DFT results

formula  case  functional  remark  result
association complex formed by ReF6 and Al(CH3)3 in the gas phase before they exchange ligands to yield Re(CH3)F5 and Al(CH3)2F  doublet  ωB97X-D3(BJ)  -  Re-F distance (bond that the reaction breaks) 1.88 Å; Re-F Mayer bond order (bond that the reaction breaks) 0.83; Al-C distance (bond that the reaction breaks) 1.96 Å; Al-C Mayer bond order (bond that the reaction breaks) 1.04; Re-C distance (bond that the reaction forms) 4.01 Å; Re-C Mayer bond order (bond that the reaction forms) 0.00
gaseous ReF6  -  PBE0-D3(BJ)  spin-orbit coupling is treated only roughly  Re-F distance (centre to ligand) 1.828 Å; intrinsic atomic orbital charge on the central Re 2.47 e; Bader charge on the central Re 3.33 e
ReF6···SiH3 pre-reaction complex for gas-phase abstraction leading to ReF5 + SiH3F  triplet  ωB97X-D3(BJ)  -  Re-F distance (bond that the reaction breaks) 1.85 Å; Re-F Mayer bond order (bond that the reaction breaks) 1.02; Si-F distance (bond that the reaction forms) 3.48 Å; Si-F Mayer bond order (bond that the reaction forms) 0.00
the gas-phase abstraction ReF6 + H → ReF5 + HF  -  ωB97X-D3(BJ)  -  Re-F distance (reacting bond in the first reactant) 1.82 Å; Re-F Mayer bond order (reacting bond in the first reactant) 1.07; Hirshfeld charge on the Re in the first reactant 0.92 e
gaseous ReF6⁺  singlet, cation of: rhenium hexafluoride  ωB97X-D3(BJ)  -  Re-F distance (center to ligand) 1.783 Å; smallest F-Re-F angle 90 degrees; largest F-Re-F angle 180 degrees
gaseous ReF3⁺  quartet, cation of: rhenium trifluoride  ωB97X-D3(BJ)  -  Re-F distance (center to ligand) 1.790 Å; F-Re-F angle 120 degrees